The (0001) surface of δ-Ni2Al3 [P-3m1] (9.8 Å film) was studied in DFT (LDA), where its work function Φ equals 4.24 eV.
A (100) film of Cu3Si (about 7 Å thick, with Zn for the outermost Cu) was studied in DFT (LDA), where its work function Φ equals 4.38 eV.
Within DFT-PBEsol, the (001) surface of MoOSe [P213] (5.6 Å film) (remark: doubtful: the cells may differ in a second way, such as a distortion that only some of them made, so their differences needn't come from the stated change) is found to have a work function Φ of 4.88 eV.
Within DFT-r2SCAN, the Mo<sub>2</sub>WTa<sub>2</sub> (010) surface [Fmmm] (t<sub>film</sub> = 9.1 Å) is found to have a work function Φ of 4.78 eV.
The (10-10) surface of ZrTi2N3 [P-3m1] (8.0 Å film) was studied in rev-vdW-DF2, where its work function Φ equals 4.23 eV.
Within DFT-PBEsol, the Au<sub>2</sub>Ni<sub>3</sub> (10-11) surface [R-3m] (t<sub>film</sub> = 4.7 Å) is found to have a work function Φ of 5.14 eV.
the TaZr (010) surface [Cmmm] (t<sub>film</sub> = 7.2 Å) was studied in r²SCAN+D3(BJ)-ATM+SOC, where its work function Φ equals 4.25 eV.
the CdPt<sub>2</sub>CaSr (010) surface [Imm2] (t<sub>film</sub> = 8.8 Å) was studied in DFT-PBE, where its work function Φ equals 3.21 eV.
Within DFT-r2SCAN, an atomically thin sheet of ScCuAsCl [R3m] (1 layer thick) (remark: doubtful) is found to have a work function Φ of 3.64 eV.
Within DFT-PBEsol, the PdTeSe (11-20) surface [P3m1] (t<sub>film</sub> = 5.9 Å) is found to have a work function Φ of 4.98 eV.
Within DFT-PBE, the Hg<sub>2</sub>Rb (100) surface [Imma] (t<sub>film</sub> = 5.3 Å) is found to have a work function Φ of 1.66 eV.
the CuAuSb (010) surface [Pmm2] (t<sub>film</sub> = 6.3 Å) was studied in DFT-PBEsol, where its work function Φ equals 4.66 eV.
Within DFT (LDA), a (001) film of TiSi2 (about 9 Å thick, with Hf for the outermost Ti) is found to have a work function Φ of 3.87 eV.
Within DFT-PBEsol, a neutral Si antisite on the Te site in a sheet of SiTe<sub>2</sub> (calculated in a cell of 36 atoms) is found to have a work function Φ of 4.92 eV.
The (100) surface of CaPd2Ge2 [I4/mmm] (4.3 Å film) was studied in DFT-PBEsol, where its work function Φ equals 4.09 eV.
the Ag (10-11) surface [R-3m] (t<sub>film</sub> = 12.3 Å) was studied in DFT-PBEsol, where its work function Φ equals 4.53 eV. In experiments on Ag (Fm-3m), the work function is 4.6 eV.